Relaxed structures from a DFT study of interstitial O near the interface of Si2N2O on Si(001)

They can include metastable forms and reference structures, such as a clean host or a free molecule. Learned potentials proposed many of the starting structures, and made any amorphous part.

A periodic cell (H16N100O51Si322, charge -1, net moment 1 μB), relaxed in HSE06:
489
Lattice="11.5491 11.5491 0 -11.5491 11.5491 0 -0.0578 0.2343 28.0609" pbc="T T T"
O -4.226 7.475 0.1
O 7.376 7.485 0.11
N -0.209 0.24 0.158
N -0.243 11.784 0.176
O 3.361 9.642 0.359
N -8.036 14.895 0.393
N 3.509 14.897 0.357
Si -2.038 3.914 0.719
Si -5.017 11.525 0.673
Si 6.56 11.488 0.676
Si -2.043 15.46 0.725
Si -5.682 7.633 0.865
Si 5.915 7.595 0.886
Si 1.239 7.707 0.949
Si -10.157 11.896 0.884
Si 1.359 11.9 0.899
Si 5.103 15.241 0.939
Si 1.361 19.314 0.91
Si -1.154 7.788 1.042
Si -1.858 11.667 0.979
Si 9.72 11.655 0.973
Si -6.442 15.255 0.969
Si -1.073 19.356 1.02
Si 2.08 15.572 1.134
Si 2.08 4.028 1.155
Si 2.258 9.778 1.611
Si -9.654 9.813 2.035
Si -1.957 5.847 2.12
Si 5.964 9.637 2.103
Si -5.598 9.66 2.086
Si -5.739 13.363 2.143
Si 5.812 13.352 2.124
Si -1.925 17.413 2.1
Si 5.614 5.704 2.239
Si 5.574 17.261 2.197
Si -2.014 2.062 2.25
Si -1.812 9.693 2.257
Si -2.024 13.618 2.265
Si -1.786 21.236 2.258
Si 1.673 2.088 2.415
Si 1.899 5.966 2.401
Si 1.668 13.643 2.42
Si 1.918 17.528 2.367
Si -7.656 9.763 3.379
Si 3.887 9.753 3.407
Si -3.93 5.804 3.47
Si -7.75 13.467 3.5
Si 3.801 13.461 3.492
Si -3.89 17.352 3.487
Si -0.095 5.758 3.625
Si -3.785 9.629 3.58
Si 7.788 9.621 3.57
Si -3.922 13.544 3.611
Si 7.63 13.539 3.594
Si -0.073 17.324 3.607
Si 0.097 21.301 3.619
Si -0.187 2.041 3.748
Si 3.823 5.937 3.704
Si -0.022 9.74 3.722
Si 3.817 17.476 3.698
Si -0.19 13.604 3.753
Si -3.886 3.929 4.913
Si 3.827 3.886 4.877
Si -3.876 7.707 4.917
Si -7.689 7.9 4.915
Si 3.859 7.898 4.935
Si -7.727 11.594 4.894
Si -3.857 11.586 4.924
Si 3.818 11.593 4.897
Si 7.699 11.581 4.914
Si 3.829 15.426 4.872
Si -3.87 15.482 4.928
Si -3.862 19.26 4.924
Si -0.016 19.317 4.919
Si -0.038 0.076 5.018
Si -0.03 7.739 4.953
Si -0.042 11.65 5.044
Si -0.081 3.935 5.071
Si -0.074 15.501 5.065
Si 1.926 3.893 6.282
Si -1.967 7.744 6.32
Si -5.789 7.804 6.304
Si 1.92 7.782 6.291
Si 5.768 7.803 6.307
Si -9.628 11.621 6.304
Si -5.8 11.614 6.265
Si 1.925 11.623 6.314
Si 5.753 11.611 6.257
Si 9.576 11.597 6.339
Si 1.929 15.443 6.279
Si -5.811 15.488 6.258
Si 5.735 15.481 6.258
Si -1.943 19.303 6.305
Si 1.921 19.337 6.275
Si -2.016 3.93 6.352
Si -1.986 11.603 6.357
Si -2.002 15.486 6.36
Si 1.933 5.823 7.625
Si 5.733 5.844 7.645
Si -5.794 13.562 7.617
Si 5.756 13.554 7.616
Si 1.937 17.378 7.615
Si 5.73 17.39 7.64
Si -1.973 5.833 7.706
Si -5.792 9.725 7.668
Si -1.976 9.676 7.696
Si 1.893 9.698 7.667
Si 5.76 9.726 7.667
Si 9.576 9.679 7.691
Si -9.629 13.545 7.66
Si -1.971 13.549 7.689
Si 1.919 13.549 7.664
Si 9.577 13.54 7.677
Si -1.963 17.396 7.7
Si 1.895 21.248 7.66
Si -0.022 2.001 9.002
Si -3.91 5.831 9.037
Si 0.004 5.798 8.991
Si 3.821 5.819 9.02
Si -7.724 9.717 9.023
Si -0.023 9.689 9.029
Si 3.827 9.717 9.024
Si -0.02 13.549 9.008
Si -7.706 13.573 9.001
Si -3.902 13.559 9.024
Si 3.845 13.572 9.001
Si 7.651 13.552 9.02
Si -3.902 17.385 9.034
Si 0.01 17.351 8.987
Si 3.82 17.369 9.017
Si -0.021 21.242 9.025
Si -3.898 9.722 9.06
Si 7.655 9.723 9.057
Si 0.002 7.72 10.328
Si 3.823 7.757 10.335
Si 0.006 19.273 10.324
Si 3.825 19.306 10.334
Si -0.018 0.095 10.368
Si -0.009 3.897 10.405
Si -3.909 7.765 10.363
Si 7.642 7.767 10.362
Si -0.018 11.64 10.369
Si -7.714 11.675 10.37
Si -3.894 11.669 10.412
Si 3.834 11.675 10.371
Si 7.656 11.666 10.412
Si 7.656 15.448 10.418
Si -7.735 15.455 10.422
Si -3.892 15.456 10.419
Si -0.007 15.45 10.403
Si 3.815 15.455 10.419
Si -1.939 7.728 11.638
Si -1.935 19.278 11.634
Si -5.831 7.73 11.712
Si 5.718 7.731 11.709
Si 1.916 7.758 11.697
Si -9.637 11.715 11.724
Si -1.938 11.653 11.725
Si 1.911 11.712 11.726
Si 9.612 11.655 11.727
Si 1.918 19.31 11.694
Si -1.942 3.891 11.765
Si 1.892 3.9 11.819
Si -5.825 11.676 11.777
Si 5.725 11.679 11.776
Si -5.82 15.433 11.796
Si -1.94 15.443 11.762
Si 1.893 15.447 11.816
Si 5.73 15.432 11.794
Si -1.927 9.656 12.947
Si -1.922 21.204 12.944
Si -9.641 9.744 12.952
Si -5.853 9.678 12.995
Si 1.904 9.742 12.955
Si 5.694 9.68 12.989
Si -1.977 5.859 13.058
Si 1.92 5.872 13.119
Si -5.807 17.372 13.112
Si -1.972 17.41 13.056
Si 1.922 17.421 13.111
Si 5.744 17.368 13.114
Si -1.898 1.98 13.178
Si -1.892 13.529 13.17
Si -9.66 13.546 13.264
Si 1.887 13.545 13.263
Si -5.832 13.558 13.255
Si 5.717 13.562 13.255
Si -3.88 9.543 14.21
Si 7.67 9.549 14.199
Si -7.778 9.697 14.341
Si 3.771 9.701 14.339
Si -0.004 9.83 14.275
Si 0.002 21.375 14.273
Si -0.06 5.992 14.387
Si -0.053 17.54 14.384
Si -3.876 5.781 14.465
Si 3.852 5.803 14.511
Si -3.814 13.482 14.514
Si 7.728 13.493 14.526
Si -3.874 17.332 14.456
Si 3.849 17.351 14.506
Si -0.036 2.04 14.684
Si -7.759 13.533 14.71
Si 3.789 13.534 14.705
Si -0.038 13.591 14.685
Si -3.888 11.367 15.597
Si 7.658 11.371 15.59
Si -3.948 7.749 15.735
Si 3.773 7.809 15.718
Si -0.032 8.002 15.658
Si -3.941 19.305 15.72
Si 3.775 19.351 15.719
Si -0.013 19.546 15.658
Si -0.006 4.186 15.842
Si 0.002 15.74 15.845
Si -3.738 3.897 15.899
Si -7.754 11.436 15.914
Si 3.8 11.443 15.908
Si -0.111 11.499 15.935
Si -3.727 15.437 15.874
Si -0.107 23.043 15.933
Si 3.816 4.001 16.085
Si 3.805 15.553 16.079
Si -1.996 8.222 16.918
Si -5.704 10.68 16.894
Si 5.848 10.692 16.897
Si -1.984 19.779 16.895
Si 5.661 8.169 17.044
Si 1.84 7.872 17.068
Si -5.898 8.171 17.058
Si 1.854 19.406 17.083
Si -2.179 11.114 17.167
Si 9.373 11.133 17.153
Si -5.63 15.194 17.214
Si 5.891 15.224 17.227
Si -1.823 4.433 17.311
Si 1.795 4.628 17.312
Si -9.726 11.092 17.261
Si 1.828 11.118 17.253
Si -1.825 15.982 17.297
Si 1.799 16.184 17.327
N 1.88 9.463 17.95
N 1.652 6.294 17.987
N -2.455 9.59 18.048
N 9.127 9.601 18.024
O -2.24 12.536 18.019
O 9.291 12.559 18.002
N 1.685 17.845 18.025
N 1.908 20.983 17.98
N -5.438 13.723 18.245
H -1.496 3.355 18.265
N 6.084 13.754 18.255
H -1.507 14.907 18.255
O 5.346 7.214 18.379
O -6.237 7.259 18.42
O 1.499 3.464 18.451
Si -1.786 6.589 18.478
O 1.498 15.04 18.483
Si -1.779 18.142 18.45
N -9.629 12.182 18.611
N 1.934 12.202 18.612
N -5.156 16.215 18.588
N 6.295 16.245 18.621
Si -5.386 12.028 18.728
Si 6.155 12.061 18.724
N -3.3 7.164 19.087
N -3.281 18.729 19.073
Si 1.733 2.193 19.419
Si 5.531 5.922 19.368
Si 1.731 13.747 19.426
Si 5.486 17.524 19.422
Si -3.249 8.855 19.487
Si 8.327 8.874 19.453
Si -2.678 12.977 19.504
Si 8.852 13.025 19.481
Si -4.859 14.787 19.484
Si 6.637 14.817 19.504
Si 1.099 6.552 19.646
N -6.688 11.194 19.597
N 4.862 11.229 19.594
N -0.527 18.592 19.631
N -0.545 7.035 19.664
Si 1.631 9.47 19.658
Si -8.234 11.862 19.699
Si 3.308 11.875 19.736
Si 1.113 18.098 19.68
Si 1.664 20.991 19.687
N 4.13 5.024 19.836
H -3.663 6.685 19.905
O -4.733 9.392 19.943
O 6.857 9.44 19.877
N -4.05 12.02 19.88
N 7.496 12.058 19.873
N -8.168 13.56 19.937
H -3.654 18.254 19.888
O 0.057 9.645 20.014
N 3.37 13.591 19.971
N -3.266 14.543 19.965
N 8.243 14.585 19.955
N 4.095 16.679 19.997
O 0.092 21.196 20.03
N 2.093 7.907 20.232
N 2.108 19.446 20.34
O 10.13 12.745 20.435
O -1.413 12.68 20.466
N -9.019 10.611 20.614
N 2.518 10.603 20.611
Si -7.398 14.908 20.611
N 1.367 5.279 20.702
Si -0.703 8.401 20.747
Si 5.55 10.033 20.716
Si 4.109 14.957 20.663
Si -0.697 19.945 20.714
O -5.298 6.475 20.825
Si -6.036 10.015 20.766
O -5.806 14.635 20.811
O 5.704 14.676 20.839
N 1.33 16.857 20.784
O -5.301 17.971 20.792
N 0.825 2.498 20.938
N -2.328 8.788 20.949
N 0.807 14.027 20.934
N -2.305 20.364 20.92
Si 3.043 5.411 21.075
Si 2.987 17.02 21.245
N 4.785 8.596 21.309
N -6.828 8.593 21.444
Si -0.693 2.092 21.584
Si 3.141 8.103 21.626
Si -4.063 11.889 21.6
Si 7.503 11.902 21.59
Si -0.685 13.572 21.615
Si -3.106 3.277 21.671
Si -3.091 14.796 21.682
O -1.498 3.516 21.765
Si 1.374 3.917 21.785
N 3.095 3.865 21.814
O -1.482 15.004 21.806
Si 1.328 15.441 21.785
Si 3.07 19.682 21.813
N 3.045 15.424 21.873
N 6.043 11.141 21.978
N -5.54 11.16 21.997
H -3.851 4.446 22.117
Si -5.657 7.443 22.11
Si 5.906 7.438 22.056
H -3.826 15.979 22.109
N 3.237 6.547 22.245
O -0.045 8.233 22.219
O -0.036 19.717 22.18
Si 2.426 10.667 22.323
Si -9.129 10.792 22.288
N -2.857 10.971 22.342
N 8.725 10.993 22.333
Si -2.882 9.29 22.489
Si 8.686 9.305 22.463
N -3.501 13.313 22.491
N 8.055 13.333 22.479
N 3.059 18.129 22.518
N -4.401 8.47 22.742
N 7.182 8.464 22.693
O 3.619 11.638 22.736
O -7.944 11.75 22.724
O 1.074 11.356 22.823
N 2.632 9.105 22.874
O -10.45 11.477 22.859
N -8.98 9.266 22.986
N -0.784 1.453 23.206
Si 5.129 11.836 23.226
Si -6.432 11.919 23.226
N -0.778 12.918 23.23
N 0.827 4.341 23.416
Si -2.41 12.249 23.412
Si 9.157 12.282 23.399
N -6.391 13.632 23.389
N 5.149 13.552 23.371
H -5.509 14.123 23.394
H 6.021 14.06 23.368
N 0.793 15.796 23.438
N -6.172 6.37 23.469
N 5.389 6.445 23.45
H 6.814 8.736 23.604
H -4.78 8.802 23.628
Si -0.468 19.605 23.74
Si -0.445 8.16 23.806
Si 0.837 1.156 23.888
O -3.596 6.051 23.881
Si 3.721 6.082 23.85
N -1.867 9.147 23.93
Si 0.836 12.529 23.908
O -3.621 17.592 23.88
N -1.035 18.033 23.941
N -1.818 20.678 23.901
N -1.009 6.564 23.976
N 2.19 13.63 23.965
N -9.348 13.774 23.96
Si 3.768 17.501 23.993
Si 3.866 14.123 24.302
Si -7.676 14.255 24.299
N 3.495 4.43 24.438
Si -0.188 5.184 24.435
N 3.48 15.836 24.424
Si -0.243 16.641 24.43
Si -5.02 5.965 24.617
Si 2.44 9.012 24.589
Si 1.879 15.188 24.647
Si -5.052 17.571 24.626
Si 2.164 20.899 24.642
Si 1.896 3.796 24.694
H 2.14 10.47 24.685
Si -2.323 5.974 24.836
N 5.426 11.344 24.827
N -6.167 11.407 24.825
Si -2.359 17.482 24.835
N 0.866 19.743 24.834
N 2.927 7.139 24.876
N -3.052 11.585 24.909
N 8.553 11.589 24.902
N -1.622 4.403 25.034
N 0.773 8.376 24.961
H -9.833 10.674 24.958
N -1.683 15.897 25.029
H -6.364 10.467 25.136
H 5.127 10.432 25.16
Si -2.392 10.046 25.294
Si 9.233 10.053 25.272
O 6.544 16.027 25.253
O -5.034 16.083 25.283
O -10.954 12.315 25.448
N 3.196 18.317 25.412
O 0.583 12.124 25.46
O -8.117 9.286 25.727
O -5.134 7.114 25.771
O 6.462 7.186 25.759
N 0.772 5.569 25.872
Si 1.545 7.101 25.852
O 3.575 9.305 25.859
N 0.649 17.081 25.882
Si 1.498 18.521 25.872
N 4.136 13.624 25.974
N -7.413 13.701 25.967
O -3.53 9.204 26.112
O 8.142 9.212 26.142
Si 5.437 12.528 26.062
Si -6.132 12.587 26.063
N -4.674 13.544 26.137
N 6.882 13.513 26.133
O -2.628 18.239 26.248
O -1.093 22.067 26.249
O -2.656 6.706 26.251
O -1.227 10.492 26.342
N -1.738 13.284 26.314
N 9.814 13.316 26.323
N 1.629 14.79 26.321
N 1.651 3.28 26.35
Si -1.754 3.466 26.444
Si 8.28 12.549 26.366
Si -3.29 12.554 26.367
Si -0.578 11.994 26.545
Si 11 12.056 26.527
Si -1.779 14.976 26.455
Si -3.878 7.714 26.603
Si -4.669 15.205 26.616
Si 6.895 15.171 26.607
Si -3.832 19.279 26.61
Si 3.531 19.487 26.644
Si 2.943 13.998 27.139
Si -8.599 14.021 27.152
Si 0.798 15.964 27.249
Si 0.822 4.469 27.261
Si 3.415 8.681 27.325
N -3.154 3.891 27.363
N 1.955 7.718 27.44
N -3.163 15.431 27.378
N 1.971 19.218 27.389
O -6.11 11.732 27.463
O 5.485 11.686 27.461
O 5.82 15.759 27.619
N -0.741 4.026 27.703
O -6.863 8.019 27.738
H -1.609 8.171 27.693
N -0.752 15.519 27.709
O -5.728 15.775 27.652
H -1.527 19.72 27.668
O 4.705 7.821 27.808
O -9.13 12.594 27.793
O 2.372 12.62 27.805
N -3.42 11.875 28.013
N 8.163 11.856 28.005

A periodic cell (H16N100O51Si322, charge -2), relaxed in HSE06:
489
Lattice="11.5491 11.5491 0 -11.5491 11.5491 0 -0.0578 0.2343 28.0609" pbc="T T T"
O -4.23 7.473 0.102
O 7.375 7.48 0.109
N -0.205 0.239 0.161
N -0.239 11.778 0.179
O 3.322 9.619 0.407
N -8.034 14.89 0.4
N 3.509 14.895 0.36
Si -2.036 3.926 0.723
Si -5.011 11.519 0.677
Si 6.561 11.483 0.684
Si -2.041 15.451 0.734
Si -5.682 7.636 0.871
Si 5.91 7.604 0.884
Si 1.23 7.702 0.937
Si -10.153 11.889 0.891
Si 1.376 11.86 0.901
Si 5.102 15.238 0.944
Si 1.363 19.31 0.917
Si -1.849 11.64 0.995
Si 9.723 11.656 0.979
Si -6.44 15.256 0.974
Si -1.071 19.354 1.026
Si -1.162 7.809 1.052
Si 2.077 15.556 1.145
Si 2.083 4.028 1.163
Si 2.175 9.752 1.686
Si -9.647 9.809 2.041
Si -1.955 5.859 2.124
Si 5.968 9.637 2.111
Si -5.584 9.659 2.096
Si 5.81 13.349 2.128
Si -5.733 13.362 2.145
Si -1.925 17.41 2.102
Si -2.011 2.067 2.25
Si 5.609 5.71 2.238
Si 5.574 17.26 2.2
Si -1.751 9.705 2.326
Si -2.015 13.606 2.267
Si -1.777 21.236 2.264
Si 1.674 2.085 2.418
Si 1.885 5.97 2.401
Si 1.663 13.619 2.419
Si 1.916 17.519 2.369
Si -7.647 9.763 3.379
Si 3.886 9.752 3.381
Si -3.927 5.808 3.472
Si -7.747 13.469 3.502
Si 3.796 13.453 3.494
Si -3.894 17.352 3.486
Si -0.1 5.789 3.643
Si -3.758 9.629 3.574
Si 7.796 9.62 3.567
Si 0.239 9.763 3.555
Si -3.915 13.539 3.613
Si 7.631 13.54 3.594
Si -0.074 17.319 3.611
Si 0.104 21.301 3.623
Si 3.814 5.945 3.7
Si 3.815 17.474 3.7
Si -0.187 2.049 3.751
Si -0.187 13.575 3.767
Si -3.887 3.931 4.913
Si 3.824 3.893 4.874
Si -3.873 7.713 4.92
Si -0.037 7.822 4.903
Si -7.688 7.899 4.916
Si 3.852 7.91 4.928
Si -7.726 11.595 4.894
Si -3.855 11.58 4.928
Si 3.807 11.58 4.891
Si 7.697 11.579 4.912
Si 3.827 15.42 4.872
Si -3.87 15.48 4.926
Si -3.863 19.261 4.923
Si -0.017 19.315 4.92
Si -0.039 0.08 5.018
Si -0.055 11.581 5.003
Si -0.084 3.949 5.068
Si -0.075 15.488 5.06
Si 5.745 11.61 6.249
Si 1.923 3.899 6.28
Si -1.947 7.75 6.298
Si -5.787 7.804 6.302
Si 1.899 7.789 6.267
Si 5.761 7.804 6.301
Si -9.628 11.623 6.303
Si -5.798 11.614 6.263
Si -1.97 11.6 6.343
Si 1.901 11.623 6.295
Si 9.574 11.598 6.338
Si 1.926 15.44 6.278
Si -5.812 15.489 6.255
Si 5.733 15.48 6.257
Si -1.945 19.301 6.305
Si 1.921 19.336 6.275
Si -2.017 3.933 6.353
Si -2.002 15.481 6.358
Si 1.93 5.836 7.614
Si 5.732 5.846 7.641
Si -5.795 13.563 7.616
Si 5.754 13.552 7.613
Si 1.937 17.376 7.614
Si 5.731 17.39 7.639
Si 1.919 2 7.658
Si -1.972 5.846 7.695
Si -5.792 9.725 7.667
Si -1.98 9.676 7.686
Si 1.892 9.7 7.653
Si 5.758 9.726 7.663
Si 9.575 9.679 7.689
Si -1.972 13.54 7.681
Si 1.916 13.541 7.656
Si 9.575 13.542 7.676
Si -1.963 17.393 7.698
Si 1.895 21.249 7.659
Si -0.022 2.003 9
Si -3.906 5.833 9.031
Si 0.003 5.801 8.984
Si 3.816 5.822 9.013
Si -7.724 9.718 9.021
Si -0.024 9.69 9.018
Si 3.822 9.718 9.016
Si -0.021 13.549 9.002
Si -7.706 13.576 8.999
Si -3.899 13.56 9.02
Si 3.841 13.571 8.996
Si 7.649 13.553 9.017
Si -3.904 17.385 9.031
Si 0.01 17.35 8.985
Si 3.82 17.368 9.016
Si -0.022 21.243 9.023
Si -3.895 9.722 9.056
Si 7.653 9.723 9.053
Si 0.002 7.723 10.322
Si 3.822 7.76 10.33
Si 0.005 19.273 10.322
Si 3.824 19.306 10.333
Si -0.019 0.096 10.366
Si -0.01 3.901 10.401
Si -3.909 7.766 10.361
Si 7.642 7.768 10.359
Si -0.019 11.639 10.363
Si -7.714 11.677 10.368
Si -3.895 11.668 10.408
Si 3.833 11.675 10.367
Si 7.655 11.666 10.41
Si -0.007 15.448 10.4
Si -7.736 15.459 10.418
Si -3.894 15.455 10.417
Si 3.814 15.454 10.416
Si 7.656 15.451 10.414
Si -1.938 7.729 11.634
Si -1.936 19.278 11.632
Si -5.831 7.73 11.71
Si 5.716 7.732 11.705
Si 1.915 7.76 11.693
Si -9.637 11.716 11.723
Si -1.937 11.653 11.721
Si 1.91 11.712 11.722
Si 9.611 11.656 11.725
Si 1.917 19.31 11.693
Si -1.943 3.893 11.762
Si 1.891 3.902 11.816
Si -5.824 11.677 11.775
Si 5.723 11.679 11.773
Si -5.821 15.435 11.793
Si -1.94 15.444 11.76
Si 1.892 15.447 11.814
Si 5.73 15.433 11.791
Si -1.927 9.656 12.945
Si -1.922 21.205 12.943
Si -9.641 9.744 12.951
Si -5.853 9.678 12.993
Si 1.904 9.742 12.953
Si 5.693 9.68 12.988
Si -1.977 5.86 13.056
Si 1.92 5.874 13.116
Si -5.808 17.373 13.11
Si -1.972 17.41 13.054
Si 1.922 17.421 13.111
Si 5.743 17.368 13.113
Si -1.898 1.981 13.176
Si -1.892 13.529 13.167
Si -9.66 13.548 13.262
Si 1.887 13.544 13.261
Si -5.832 13.56 13.253
Si 5.717 13.563 13.252
Si -3.879 9.544 14.209
Si 7.67 9.55 14.198
Si -7.778 9.697 14.341
Si 3.77 9.702 14.338
Si -0.004 9.831 14.274
Si 0.002 21.375 14.273
Si -0.061 5.993 14.386
Si -0.053 17.54 14.384
Si -3.876 5.781 14.464
Si 3.851 5.805 14.51
Si -3.814 13.483 14.512
Si 7.728 13.493 14.524
Si -3.875 17.333 14.454
Si 3.849 17.351 14.506
Si -0.037 2.04 14.683
Si -7.759 13.534 14.709
Si 3.789 13.535 14.704
Si -0.038 13.591 14.684
Si -3.888 11.368 15.597
Si 7.658 11.372 15.59
Si -3.947 7.75 15.734
Si 3.773 7.81 15.718
Si -0.032 8.002 15.659
Si -3.94 19.306 15.719
Si 3.775 19.351 15.719
Si -0.013 19.546 15.659
Si -0.006 4.187 15.841
Si 0.002 15.74 15.846
Si -3.738 3.897 15.898
Si -7.754 11.437 15.913
Si 3.8 11.444 15.909
Si -0.11 11.5 15.936
Si -3.727 15.438 15.872
Si -0.107 23.043 15.933
Si 3.816 4.003 16.085
Si 3.805 15.553 16.08
Si -1.997 8.222 16.919
Si -5.703 10.681 16.895
Si 5.848 10.693 16.899
Si -1.984 19.779 16.895
Si 5.661 8.169 17.043
Si 1.841 7.872 17.069
Si -5.898 8.171 17.058
Si 1.854 19.407 17.084
Si -2.178 11.114 17.168
Si 9.374 11.134 17.153
Si -5.629 15.194 17.213
Si 5.891 15.224 17.228
Si -1.823 4.434 17.311
Si 1.796 4.628 17.311
Si -9.725 11.092 17.261
Si 1.828 11.119 17.255
Si -1.825 15.983 17.296
Si 1.799 16.184 17.329
N 1.653 6.293 17.988
N 1.88 9.463 17.952
N -2.456 9.59 18.05
N 9.127 9.601 18.025
O -2.239 12.535 18.022
O 9.291 12.558 18.004
N 1.686 17.845 18.027
N 1.908 20.983 17.982
N -5.436 13.722 18.246
H -1.497 3.356 18.265
N 6.083 13.754 18.256
H -1.51 14.908 18.256
O 1.499 3.462 18.449
O 5.347 7.212 18.378
O -6.236 7.258 18.421
Si -1.786 6.589 18.479
O 1.499 15.04 18.485
Si -1.778 18.143 18.451
N -9.629 12.181 18.612
N 1.934 12.202 18.615
N -5.152 16.214 18.587
N 6.295 16.244 18.623
Si -5.385 12.028 18.73
Si 6.154 12.06 18.727
N -3.299 7.165 19.09
N -3.279 18.73 19.075
Si 1.734 2.192 19.419
Si 5.533 5.921 19.367
Si 1.731 13.748 19.43
Si 5.486 17.524 19.424
Si -3.248 8.855 19.49
Si 8.328 8.875 19.455
Si -2.677 12.975 19.507
Si 8.852 13.024 19.484
Si -4.856 14.786 19.484
Si 6.637 14.816 19.506
Si 1.1 6.55 19.647
N -6.687 11.193 19.599
N 4.862 11.229 19.598
N -0.526 18.593 19.633
N -0.544 7.033 19.666
Si 1.632 9.468 19.661
Si -8.233 11.861 19.7
Si 3.307 11.874 19.74
Si 1.114 18.098 19.682
Si 1.665 20.992 19.69
N 4.133 5.021 19.834
H -3.661 6.686 19.908
O -4.732 9.392 19.948
O 6.857 9.44 19.88
N -4.049 12.019 19.882
N 7.496 12.057 19.876
N -8.166 13.56 19.936
H -3.654 18.254 19.89
O 0.057 9.643 20.015
N 3.37 13.591 19.975
N -3.263 14.541 19.967
N 8.243 14.584 19.957
N 4.095 16.68 19.999
O 0.093 21.196 20.033
N 2.095 7.906 20.234
N 2.11 19.447 20.341
O 10.131 12.745 20.437
O -1.411 12.679 20.468
N -9.02 10.613 20.616
N 2.517 10.602 20.614
Si -7.394 14.906 20.611
N 1.37 5.276 20.7
Si 5.551 10.033 20.72
Si 4.109 14.957 20.666
Si -0.696 19.945 20.716
O -5.299 6.476 20.827
Si -0.702 8.399 20.75
Si -6.035 10.016 20.77
O -5.804 14.633 20.811
O 5.704 14.676 20.841
N 1.33 16.858 20.787
O -5.299 17.971 20.789
N 0.826 2.496 20.937
N 0.806 14.029 20.936
N -2.304 20.366 20.922
N -2.327 8.789 20.951
Si 3.046 5.409 21.073
Si 2.988 17.02 21.247
N 4.788 8.595 21.31
N -6.827 8.594 21.447
Si -0.692 2.092 21.585
Si 3.143 8.102 21.629
Si -4.063 11.889 21.604
Si 7.504 11.902 21.594
Si -0.685 13.571 21.619
Si -3.106 3.277 21.673
Si -3.091 14.794 21.685
O -1.498 3.516 21.764
Si 1.379 3.913 21.787
N 3.1 3.863 21.814
O -1.482 15.003 21.808
Si 1.327 15.442 21.79
Si 3.071 19.683 21.816
N 3.045 15.426 21.874
N 6.045 11.14 21.983
N -5.542 11.164 22
H -3.85 4.447 22.116
Si -5.656 7.443 22.114
Si 5.908 7.436 22.057
H -3.826 15.979 22.107
N 3.243 6.545 22.242
O -0.045 8.229 22.22
O -0.036 19.716 22.183
Si 2.426 10.665 22.328
Si -9.13 10.795 22.291
N -2.857 10.972 22.344
N 8.727 10.994 22.336
Si -2.879 9.29 22.493
Si 8.687 9.305 22.466
N -3.501 13.313 22.494
N 8.055 13.334 22.482
N 3.061 18.13 22.52
N -4.397 8.467 22.745
N 7.185 8.461 22.694
O 3.621 11.637 22.734
O -7.944 11.754 22.724
O 1.074 11.361 22.82
N 2.633 9.103 22.877
O -10.448 11.484 22.862
N -8.981 9.269 22.987
N -0.784 1.455 23.208
Si 5.128 11.835 23.231
Si -6.433 11.924 23.23
N -0.778 12.917 23.233
N 0.827 4.337 23.408
N 5.396 6.437 23.446
Si -2.41 12.248 23.419
Si 9.158 12.283 23.403
N -6.399 13.638 23.391
N 5.149 13.551 23.372
H -5.516 14.126 23.413
H 6.023 14.055 23.38
N 0.794 15.797 23.442
N -6.171 6.37 23.471
H 6.821 8.722 23.611
H -4.765 8.781 23.643
Si -0.468 19.604 23.744
Si 3.727 6.082 23.849
Si -0.442 8.155 23.81
Si 0.839 1.163 23.894
O -3.596 6.046 23.883
N -1.863 9.146 23.93
Si 0.837 12.529 23.913
O -3.617 17.587 23.879
N -1.034 18.031 23.944
N -1.816 20.679 23.903
N -1.011 6.562 23.977
N 2.192 13.63 23.966
N -9.355 13.786 23.967
Si 3.769 17.501 23.997
Si 3.868 14.122 24.308
Si -7.686 14.257 24.307
N 3.494 4.433 24.443
Si -0.192 5.177 24.422
N 3.482 15.836 24.424
Si -0.241 16.641 24.438
Si -5.019 5.963 24.622
Si 2.441 9.011 24.598
Si -5.048 17.567 24.626
Si 2.164 20.899 24.645
Si 1.89 3.817 24.715
H 2.134 10.47 24.675
Si 1.88 15.187 24.651
Si -2.324 5.971 24.838
N 5.421 11.342 24.832
N -6.166 11.41 24.825
Si -2.357 17.479 24.838
N 0.867 19.742 24.836
N 2.941 7.144 24.869
N -3.054 11.583 24.912
N 8.555 11.591 24.905
N -1.622 4.4 25.031
N 0.777 8.362 24.961
H -9.834 10.674 24.959
N -1.68 15.895 25.033
H -6.347 10.466 25.134
H 5.11 10.435 25.168
Si -2.389 10.045 25.297
Si 9.234 10.054 25.276
O 6.541 16.024 25.255
O -5.03 16.08 25.286
O -10.954 12.312 25.449
N 3.197 18.318 25.415
O 0.582 12.124 25.462
O -8.117 9.286 25.727
N 0.807 5.534 25.839
O -5.132 7.114 25.772
Si 1.563 7.086 25.848
O 6.465 7.187 25.751
O 3.549 9.315 25.881
N 0.65 17.081 25.888
Si 1.499 18.521 25.878
N 4.139 13.626 25.977
N -7.413 13.698 25.971
O -3.531 9.201 26.107
O 8.143 9.211 26.142
Si 5.437 12.526 26.07
Si -6.129 12.586 26.069
N -4.672 13.541 26.14
N 6.883 13.511 26.134
O -2.628 18.239 26.247
O -2.656 6.702 26.252
O -1.223 10.491 26.338
N -1.736 13.282 26.312
N 9.817 13.317 26.326
N 1.631 14.792 26.322
O -1.091 22.068 26.251
N 1.653 3.264 26.362
Si -1.754 3.467 26.447
Si 8.282 12.549 26.373
Si -3.286 12.551 26.376
Si 11.002 12.056 26.532
Si -1.778 14.972 26.46
Si -3.876 7.713 26.608
Si -0.574 11.993 26.556
Si -4.667 15.202 26.622
Si 6.895 15.169 26.612
Si -3.833 19.277 26.611
Si 3.532 19.488 26.649
Si 2.941 13.993 27.145
Si -8.595 14.013 27.164
Si 0.829 4.461 27.266
Si 0.8 15.961 27.257
N -3.153 3.892 27.363
N 1.957 7.686 27.435
Si 3.396 8.693 27.356
N -3.162 15.429 27.382
N 1.972 19.22 27.392
O -6.106 11.727 27.465
O 5.488 11.683 27.465
O 5.82 15.757 27.623
N -0.741 4.04 27.699
O -6.863 8.023 27.741
H -1.639 8.184 27.708
N -0.751 15.518 27.712
O -5.73 15.772 27.652
H -1.524 19.72 27.673
O 4.709 7.837 27.799
O -9.121 12.583 27.802
O 2.371 12.617 27.799
N -3.416 11.867 28.017
N 8.166 11.856 28.008
